{"compound": "tetragonal LaTiSnO6", "space_group": "No. 82", "method": "SCAN", "remark": "doubtful: it includes the strain energy of another functional's geometry", "formation energy referenced to the I-42m phases of LaTi2O6 and LaSn2O6 [meV per atom]": 6.331}